Simulation summary

compound & symmetry & method & result \\
\hline
Ba$_{6}$SeS$_{5}$ & C2/m, #12 & r2SCAN+rVV10 & electron effective mass for density of states calculations 1.1 m0; CB effective density of states at 300 K 2.8e+19 cm^-3; energy separation between the two lowest conduction bands 0.54 eV; hole effective mass m$_{h}$* 0.91 m0; DOS effective mass m*$_{DOS}$ (holes) 2.7 m0; effective density of states at the valence band edge at 300 K 1.1e+20 cm^-3 \\
BiLi$_{2}$Na & Fm$\bar{3}$m, #225 & DFT (r2SCAN) & electron effective mass for density of states calculations 0.60 m0; CB effective density of states at 300 K 1.2e+19 cm^-3; energy separation between the two lowest conduction bands 1.85 eV; hole effective mass m$_{h}$* 0.37 m0; DOS effective mass m*$_{DOS}$ (holes) 1.4 m0; effective density of states at the valence band edge at 300 K 4.2e+19 cm^-3 \\
Ga$_{2}$CaTeO$_{6}$ & C2/c, #15 & DFT (r2SCAN) & electron effective mass for density of states calculations 3.3 m0; CB effective density of states at 300 K 1.5e+20 cm^-3; energy separation between the two lowest conduction bands 0.63 eV; hole effective mass m$_{h}$* 3.9 m0; DOS effective mass m*$_{DOS}$ (holes) 9.4 m0; effective density of states at the valence band edge at 300 K 7.2e+20 cm^-3 \\
Al$_{6}$Ca$_{4}$O$_{12}$S & I$\bar{4}$3m, #217 & DFT (r2SCAN) & electron effective mass for density of states calculations 0.45 m0; CB effective density of states at 300 K 7.5e+18 cm^-3; energy separation between the two lowest conduction bands 1.84 eV; DOS effective mass m*$_{DOS}$ (holes) 46 m0; effective density of states at the valence band edge at 300 K 7.9e+21 cm^-3; valence-band separation E$_{v1}$ − E$_{v2}$ 0.00 eV \\
Zr$_{3}$In$_{2}$OF$_{12}$ & R$\bar{3}$m, #166 & DFT (r2SCAN) & electron effective mass for density of states calculations 21 m0; CB effective density of states at 300 K 2.4e+21 cm^-3; energy separation between the two lowest conduction bands 0.00 eV; hole effective mass m$_{h}$* 4.7 m0; DOS effective mass m*$_{DOS}$ (holes) 8.9 m0; effective density of states at the valence band edge at 300 K 6.7e+20 cm^-3 \\
Ag2FeSnSe4 & Pmn21 & r2SCAN+rVV10 & electron effective mass for density of states calculations 0.22 m0; CB effective density of states at 300 K 2.6e+18 cm^-3; energy separation to the next conduction band of the same spin 0.38 eV; hole effective mass m$_{h}$* 1.9 m0; DOS effective mass m*$_{DOS}$ (holes) 3.6 m0; effective density of states at the valence band edge at 300 K 1.7e+20 cm^-3 \\
InLi$_{3}$As$_{2}$ & Ibam, #72 & DFT (r2SCAN) & electron effective mass for density of states calculations 0.32 m0; CB effective density of states at 300 K 4.6e+18 cm^-3; energy separation between the two lowest conduction bands 1.04 eV; hole effective mass m$_{h}$* 0.49 m0; DOS effective mass m*$_{DOS}$ (holes) 1.7 m0; effective density of states at the valence band edge at 300 K 5.4e+19 cm^-3 \\
BiEuFr & P4/nmm, #129 & r2SCAN+rVV10 & electron effective mass for density of states calculations 0.31 m0; CB effective density of states at 300 K 4.2e+18 cm^-3; energy separation to the next conduction band of the same spin 0.38 eV; DOS effective mass m*$_{DOS}$ (holes) 40 m0; effective density of states at the valence band edge at 300 K 6.5e+21 cm^-3; spacing between the uppermost valence band and the next one of like spin 0.00 eV \\
Ac$_{2}$LiSbO$_{6}$ & C2/m, #12 & DFT (r2SCAN) & electron effective mass for density of states calculations 0.54 m0; CB effective density of states at 300 K 9.9e+18 cm^-3; energy separation between the two lowest conduction bands 0.19 eV; hole effective mass m$_{h}$* 1.8 m0; DOS effective mass m*$_{DOS}$ (holes) 2.8 m0; effective density of states at the valence band edge at 300 K 1.2e+20 cm^-3 \\
C$_{4}$H$_{8}$CuN$_{4}$O$_{8}$ & C2/c, #15 & r2SCAN+rVV10 & electron effective mass for density of states calculations 19 m0; CB effective density of states at 300 K 2.1e+21 cm^-3; energy separation to the next conduction band of the same spin 1.17 eV; hole effective mass m$_{h}$* 12 m0; DOS effective mass m*$_{DOS}$ (holes) 12 m0; effective density of states at the valence band edge at 300 K 1e+21 cm^-3 \\
C$_{6}$H$_{5}$CuN$_{4}$O$_{2}$S & P2$_{1}$/c, #14 & r2SCAN+rVV10 & electron effective mass for density of states calculations 6.3 m0; CB effective density of states at 300 K 3.9e+20 cm^-3; energy separation between the two lowest conduction bands 0.00 eV; hole effective mass m$_{h}$* 6.8 m0; DOS effective mass m*$_{DOS}$ (holes) 9.0 m0; effective density of states at the valence band edge at 300 K 6.8e+20 cm^-3 \\
VO$_{2}$(M1) & P2$_{1}$/c, #14 & r2SCAN+U & electron effective mass for density of states calculations 1.8 m0; CB effective density of states at 300 K 6.1e+19 cm^-3; energy separation to the next conduction band of the same spin 0.00 eV; energy offset to the CBM of the other spin channel 0.92 eV; hole effective mass m$_{h}$* 3.1 m0; DOS effective mass m*$_{DOS}$ (holes) 2.7 m0 \\
Rb2BaHg2Se4 & C2/m & r2SCAN+rVV10 & electron effective mass for density of states calculations 0.23 m0; CB effective density of states at 300 K 2.7e+18 cm^-3; energy separation between the two lowest conduction bands 0.47 eV; hole effective mass m$_{h}$* 1.2 m0; DOS effective mass m*$_{DOS}$ (holes) 5.5 m0; effective density of states at the valence band edge at 300 K 3.2e+20 cm^-3 \\
RhCoLiF$_{6}$ & P4$_{2}$nm, #102 & r2SCAN+U & electron effective mass for density of states calculations 4.8 m0; CB effective density of states at 300 K 2.6e+20 cm^-3; energy separation to the next conduction band of the same spin 0.00 eV; DOS effective mass m*$_{DOS}$ (holes) 28 m0; effective density of states at the valence band edge at 300 K 3.7e+21 cm^-3; spacing between the uppermost valence band and the next one of like spin 0.00 eV \\
InLiCs$_{2}$Br$_{6}$ & R$\bar{3}$m, #166 & r2SCAN+rVV10 & electron effective mass for density of states calculations 0.85 m0; CB effective density of states at 300 K 2e+19 cm^-3; energy separation between the two lowest conduction bands 0.25 eV; hole effective mass m$_{h}$* 2.6 m0; DOS effective mass m*$_{DOS}$ (holes) 2.3 m0; effective density of states at the valence band edge at 300 K 9e+19 cm^-3 \\
Ce$_{2}$LaGeN$_{5}$ & I4/mcm, #140 & DFT (r2SCAN) & electron effective mass for density of states calculations 10 m0; CB effective density of states at 300 K 8.2e+20 cm^-3; energy separation between the two lowest conduction bands 0.02 eV; hole effective mass m$_{h}$* 0.65 m0; DOS effective mass m*$_{DOS}$ (holes) 0.63 m0; effective density of states at the valence band edge at 300 K 1.3e+19 cm^-3 \\